Computed values

1. initially bare TiN(100), then modified (N replaced by 3 F: 1.4 per nm²), recoil ejection of Ti from the surface, kick along the outward normal to the Ti atom, which has 4 Ti-N and 1 Ti-F bonds to the surface and lies 2.04 Å below the highest atom, 0.71 nm² cell at 0 K, one trajectory after a recoil of 9.235 eV: r2SCAN molecular dynamics peak retarding force on the recoiling titanium atom 3.44 eV/Å, vertical rise Δz of Ti at maximum force 1.60 Å, zenith angle of the direction of travel as the ejected Ti clears the surface 27 deg, lateral kinetic energy of the Ti atom as it clears the surface 0.15 eV, substrate kinetic energy as the titanium atom escapes from the surface 1.00 eV, maximum slab-atom displacement d_max as the Ti clears the surface 0.25 Å